r2SCAN meta-GGA gives zinc substituting for cobalt in Co$_2$CsSe$_2$ (space group #139) (25% Zn doping) a length of lattice vector a of 3.982 Å, a cell length c of 15.20 Å and a mean dopant-site bond length (CN = 4) of 2.501 Å.

r2SCAN meta-GGA predicts that AlGa$_3$P$_4$ (space group #121) has a length of lattice vector a of 5.459 Å and a cell length c of 10.92 Å.

r2SCAN meta-GGA predicts that carbon substituting for nitrogen (site 5 of 7) in Ti$_3$Hf$_4$N$_7$ (space group #160) (4.76% C doping) has a length of lattice vector a of 3.136 Å, a cell length c of 53.21 Å, a mean dopant-site bond length (CN = 6) of 2.225 Å and a volumetric strain based on volume per atom of 0.451 %.

r2SCAN meta-GGA predicts that scandium substituting for molybdenum in CrMoBa$_2$O$_6$ (space group #225) (1 of 4 replaced) has a length of lattice vector a of 8.021 Å, a mean dopant-site bond length (CN = 6) of 2.089 Å and a volumetric strain based on volume per atom of 1.140 %.